{"compound": "Rb4ZnCdPbSn", "space_group": "Cm", "method": "HSE06", "remark": "doubtful: it includes the strain energy of another functional's geometry", "ΔE_mix vs. Amm2 Rb4Zn2PbSn and Amm2 Rb4Cd2PbSn [meV atom⁻¹]": 1.535}